Calculations on BaLa₂Pt₃Sn₃ [R32] with PET-MAD-S 1.6 (machine-learned potential) (remark: doubtful: the cell and its end members may not have kept one structure) yield a BaPtSn–LaPtSn mixing energy (P-6m2 endmembers as reference) of 35.65 meV per atom.

Calculations on Ba₂LaPt₃Sn₃ [R32] with PET-MAD-S 1.6 (machine-learned potential) (remark: doubtful: the cell and its end members may not have kept one structure) yield a BaPtSn–LaPtSn mixing energy (P-6m2 endmembers as reference) of 39.81 meV per atom.